Calculated properties

When PdMoSe₄ (space group P2/m) is calculated with r²SCAN+rVV10, the density of states within about 0.2 eV of the Fermi energy is 0.611 states/eV per atom. When Pd₂HgAg (space group C2/m) (biaxial ε∥ = -2%, (010) plane) is calculated with PBE, the longest Ag–X distance (X = first-shell neighbor) is 3.079 angstrom and the out-of-plane strain ε⊥ for the (010) orientation is 3.143 %. We ran PBEsol on TaNbC2 (space group P-6) (+1.2% biaxial strain in the (0001) plane) and found that its calculated VBM–CBM gap is 0.00 eV. When EuRu₂GaAs (space group I4mm) (biaxial ε∥ = +1.5%, (001) plane) is calculated with MACE-MPA-0 (machine-learned potential), the strain energy Es is 4.071 meV per atom and the mean biaxial stress (tension positive) is 2.286 GPa.